formula; space group; method; remark; result
Yb3Cu6Sn5; Immm; r²SCAN; -; "rigidity modulus 42.8 GPa; Young's modulus 109 GPa; Poisson coefficient 0.28; density 9.16 g/cm³; bulk modulus 80.7 GPa; A^U 0.22"
LuMnF5; C2/c; r²SCAN+U; -; magnetization M 0.0 μB per atom
GaAcOS2; Pbcm, orthorhombic; r²SCAN; -; volume per atom 20 Å^3/atom
potassium zirconium fluoride KZr2F8; C2/m, monoclinic; r²SCAN; -; "3p orbital population per K atom (occupied states) 6.0; barycentre of the filled part of the K 3p band referenced to the Fermi energy -15.03 eV; 4d orbital population per Zr atom (occupied states) 1.7; barycentre of the filled part of the Zr 4d band referenced to the Fermi energy -7.07 eV; 2p orbital population per F atom (occupied states) 5.6; barycentre of the filled part of the F 2p band referenced to the Fermi energy -7.98 eV"
CsNaCl2O6; C2/c, monoclinic; r²SCAN shifted to the HSE06 gap; -; "n(589 nm) at 33° from c 1.46; refractive index at 589 nm for light polarized at 53° to a 1.62; index of refraction along b at a wavelength of 589 nm 1.62"
KSbP2O8; R-3, rhombohedral; r²SCAN; -; "ratio of bulk modulus to shear modulus 0.98; longitudinal sound velocity v_L 4.43 km s⁻¹; transverse elastic wave velocity v_t 2.91 km s⁻¹; mean acoustic wave velocity 3.19 km s⁻¹; Θ_D 394 K; minimum phonon thermal conductivity 0.98 W/(m K)"
CoPO3F·3H2O; P-1, triclinic; HSE; -; calculated direct gap E_g^dir 4.99 eV
C7H5FN3S4; P-42_1m, tetragonal; r²SCAN+rVV10; -; "width of the fully spin-polarized energy window below the VBM 0.65 eV; energy of the other spin channel's band edge above the conduction band minimum 1.02 eV"
calcium hafnium tungsten nitride Ca3Hf3WN8; R-3m, rhombohedral; r²SCAN; -; "NN W–N separation 2.06 angstrom; NN Hf–N separation 2.20 angstrom; NN Ca–N separation 2.46 angstrom"
zinc manganese oxide Zn3MnO4; I-42m, tetragonal; r²SCAN+U; -; "elastic stiffness constant C11 166 GPa; elastic stiffness constant C12 130 GPa; elastic stiffness constant C13 130 GPa; elastic stiffness constant C33 164 GPa; elastic stiffness constant C44 56.9 GPa; elastic stiffness constant C66 57.3 GPa"
potassium sodium scandium fluoride K2NaScF6; I4/m, tetragonal; r²SCAN; -; "density of states effective mass for electrons 26 m_e; conduction-band effective DOS at room temperature 3.4e+21 cm⁻³; energy distance from the lowest conduction band to the next 0.00 eV; effective mass (holes) 7.2 m_e; density-of-states mass m_d* for holes 19 m_e; N_v at room temperature 2.1e+21 cm⁻³"
Y-In compound YIn4; Imma, orthorhombic; r²SCAN; -; "bandwidth of hyperbolic dispersion 0.00 eV; ⟨ε_2^inter⟩ (800–2500 nm) 79"
La6Pt13In4; Im-3m; r²SCAN; -; "absorption cross section per unit volume of a small sphere in water from 400 to 700 nm 15 μm²/μm³; absorption cross section per unit volume of a small sphere in water from 700 to 1350 nm 5.1 μm²/μm³"
scandium ruthenium rhodium carbide ScRu2RhC; P4/mmm, tetragonal; r²SCAN; -; "mean atoms-in-molecules (AIM) charge on Sc 1.64 e; mean atoms-in-molecules (AIM) charge on Ru -0.17 e; mean atoms-in-molecules (AIM) charge on Rh -0.33 e; mean atoms-in-molecules (AIM) charge on C -0.96 e"
Ac2NBr3; Ibam, orthorhombic; r²SCAN+rVV10; -; "principal component of the electric field gradient at the actinium site 16.7 ×10²¹ V/m²; asymmetry parameter of the electric field gradient at Ac 0.88; principal component of the electric field gradient at the nitrogen site -0.84 ×10²¹ V/m²; asymmetry parameter of the electric field gradient at N 0.46; absolute value of eQV_zz/h at the nitrogen nucleus 0.414 MHz; highest nuclear quadrupole resonance frequency of nitrogen 0.358 MHz"
rubidium indium thorium chloride RbInThCl6; P-31c, trigonal; r²SCAN with spin–orbit coupling; -; "valence-band spin splitting 0.00 meV; spin-splitting parameter α of the valence band 0.00 eV Å; spin splitting of the conduction band 0.00 meV; SOC-induced spin-splitting parameter α (conduction band) 0.00 eV Å"
C4H3KO4; Pbcm, orthorhombic; r²SCAN+rVV10; -; calculated direct gap E_g^dir 3.44 eV
sodium calcium lutetium hydride NaCaLuH6; P-6, hexagonal; r²SCAN; -; "effective mass of electrons in the (001) plane 1.9 m_e; m_e* along c 0.57 m_e"
Pd-Cu-Al compound PdCuAl3; Cmc2_1, orthorhombic; r²SCAN; -; "NN Cu–Al separation 2.49 angstrom; NN Pd–Al separation 2.58 angstrom"
Mg4Pt2In5; P2/m; r²SCAN; -; "mean atoms-in-molecules (AIM) charge on Mg 1.58 e; mean atoms-in-molecules (AIM) charge on Pt -2.02 e; mean atoms-in-molecules (AIM) charge on In -0.45 e"
RhGa12Al6; P-1; r²SCAN; -; "3p orbital population per Al atom (occupied states) 1.9; barycentre of the filled part of the Al 3p band referenced to the Fermi energy -4.32 eV"
lanthanum cerium neodymium nitride La3CeNd2N6; C2/m, monoclinic; r²SCAN; -; "CIELAB lightness L* 58; a* value -3; CIE 1976 b* coordinate 0.00; CIELAB chroma 3"
Pd-Ag compound Pd5Ag3; Fmmm, orthorhombic; r²SCAN; metallic, and in good metals electrons carry most of the heat; "ratio of bulk modulus to shear modulus 3.10; longitudinal sound velocity v_L 4.37 km s⁻¹; transverse elastic wave velocity v_t 2.07 km s⁻¹; mean acoustic wave velocity 2.33 km s⁻¹; Θ_D 277 K; minimum phonon thermal conductivity 0.75 W/(m K)"
Sn4BiTeSe2; P2/m, monoclinic; r²SCAN+rVV10; -; "imaginary part of the dielectric constant due to interband transitions at 0.5 eV 37; imaginary part of the dielectric constant due to interband transitions at 0.75 eV 19; imaginary part of the dielectric constant due to interband transitions at 1 eV 14; imaginary part of the dielectric constant due to interband transitions at 1.25 eV 45; imaginary part of the dielectric constant due to interband transitions at 1.5 eV 74; imaginary part of the dielectric constant due to interband transitions at 2 eV 40"
cobalt zinc phosphide Co12Zn2P7; P-6, hexagonal; r²SCAN; -; "ω_p 1.66 eV; r.m.s. Fermi speed 1.80 ×10⁵ m/s; product of resistivity and mean free path 37.8 ×10⁻¹⁶ Ω m²; smallest principal plasma frequency 1.48 eV; ω_p,max 1.98 eV; ρλ product along the best axis 24.4 ×10⁻¹⁶ Ω m²"
Am-Pd-Zn compound Am2Pd2Zn; Immm, orthorhombic; r²SCAN; -; "imaginary part of the dielectric constant due to interband transitions at 3 eV 8.8; imaginary part of the dielectric constant due to interband transitions at 5 eV 6.6"
lanthanum aluminum selenide La5Al2Se2; Cmce, orthorhombic; r²SCAN+rVV10; -; "principal component of the electric field gradient at the aluminum site -0.71 ×10²¹ V/m²; asymmetry parameter of the electric field gradient at Al 0.37; absolute value of eQV_zz/h at the aluminum nucleus 2.51 MHz; highest nuclear quadrupole resonance frequency of aluminum 0.733 MHz; principal component of the electric field gradient at the selenium site 2.67 ×10²¹ V/m²; asymmetry parameter of the electric field gradient at Se 0.83"
Ba-Ag-In-Sn compound BaAgInSn2; I-4m2, tetragonal; r²SCAN; -; "Bader volume averaged over Ba sites 29.5 Å³; Bader volume averaged over Ag sites 25.7 Å³; Bader volume averaged over In sites 26.8 Å³; Bader volume averaged over Sn sites 31.8 Å³"
Sc-Zr-Al compound ScZrAl2; Pmma, orthorhombic; r²SCAN; -; DOS at the Fermi level 0.60 per eV per atom
barium gold arsenide BaAu2As2; C2/m, monoclinic; r²SCAN; -; formation energy from the elements -0.6 eV atom⁻¹
strontium scandium osmium oxide SrScOsO6; P312, trigonal; r²SCAN; -; formation energy from the elements -2.3 eV atom⁻¹
Cd2Ge2AsP3; C2, monoclinic; r²SCAN; -; effective mass of electrons 0.09 m_e